First-principles data

V3B4 (Immm) by r2SCAN => surface energy of the easiest face's energetically favored termination at the upper limit of the B chemical potential 3.05 J/m², WF of the most easily formed facet in its most stable termination at the boron-rich chemical potential limit 4.72 eV